Calculated properties

When a surface Co atom (bonded to 9 Co, and to Cl of the adsorbate; 0.1 Å above the adsorbate-free surface's top heavy atom; one of 6 alike) beside the adsorbed product of the step TiCl3* → TiCl2* + Cl* (earlier: TiCl4 dissociates at its bond to Cl) on clean Co(0001) surface (adsorbed at a surface density of 1.19 × 10¹⁴ per cm²) is calculated with PBEsol ΔSCF on r2SCAN+rVV10 geometries (remark: its lab check passed, but had no case like this; its calibration, in a metal, may not carry over; the product may have lower forms; about the mean of a spin-split line), the core-level Co 2p3/2 binding energy (from the Fermi level, calibrated to one measured line) is 778.15 eV.